compound	symmetry	method	mean density of states in a window of roughly ±0.4 eV centred on EF [states/eV per atom]
Mg1 Pt2 Ta1	P4/mmm	DFT-r2SCAN	0.380